compound, case, functional, remark, E_ad (negative values indicate attraction to the surface) [eV]
HNEt2 adsorbed on α-cristobalite SiO2(101) with 4.9 single silanols per nm², "adsorbed without dissociation, 0.61/nm²", r2SCAN+rVV10, "this method missed its lab check; at best metastable, as a reacted form is lower in r2SCAN+rVV10", -0.97